First-principles data

crystal & symmetry & case & functional & result \\
\hline
LiSr2CuAs2 & Pmmn & - & r2SCAN+rVV10 & density 4.83 g/cm³; energy above competing phases 15 meV/atom; cohesive energy 3.69 eV/atom \\
NaY4S5 & Immm & no spin & r2SCAN & volume 21.3 Å³/atom \\
Nb-W-Os compound Nb$_3$WOs & R$\bar{3}$m, no. 166 & (11$\bar{2}$3) face & r2SCAN & surface energy 3.10 J/m2 \\
V$_3$Ge$_2$C$_2$ & R$\bar{3}$m, no. 166 & - & r2SCAN & volume 11.7 Å³/atom \\
TaCN$_3$ & R$\bar{3}$c, no. 167 & - & r2SCAN & shear modulus 138 GPa; Young's modulus 356 GPa \\
Sc$_4$Zr$_2$Cu$_8$Be$_{12}$Zn$_3$(110) surface & I4/mmm, no. 139 & - & r2SCAN & surface energy 2.00 J/m2 \\
TlGaSe2 & I4/mcm & - & r2SCAN & formation energy -0.14 eV/atom \\
rubidium scandium sulfide (Rb$_2$Sc$_6$S$_9$) & P$\bar{3}$1m, no. 162 & - & r2SCAN & density 3.05 g/cm³; energy above competing phases 39 meV/atom; cohesive energy 5.15 eV/atom; states at Fermi level 0.30 per eV per atom \\